{"formula": "CoMnFe2B4", "sg": "Pm", "case": "(2+2) SL", "xc": "PBE", "average distance between Co and its 7 nearest neighbours [Å]": 2.120, "average distance between Mn and its 7 nearest neighbours [Å]": 2.167}